DFT results

Calculations on AIS (No. 31) with DFT (PBEsol) yield a softest optical mode frequency at q = 0 (negative if unstable) of 24.91 cm⁻¹.

Calculations on V2Sn (I4/mmm) with MS-PBEl yield a V/N of 15.7 Å³ per atom.